First-principles data

crystal & case & method & remark & ¹⁷O QCC (C_Q) [MHz] \\
\hline
amorphous InGaZnO4 of low density (5.53 g/cm³) & O atom (bonded to 1 In and 3 Zn; 3.15 Å from the defect) at interstitial H (charge -1; as a hydroxyl; nearest metals In at 2.5 Å, Ga at 2.5 Å, Ga at 2.6 Å, Zn at 2.6 Å and In at 3.1 Å) & LAK on r2SCAN geometries & such values missed their lab check; a learned potential made the glass; metals trap two of the electrons, and in HSE06 such forms are almost never as stable as charge +1; includes a lasting rearrangement of the glass & 2.18 \\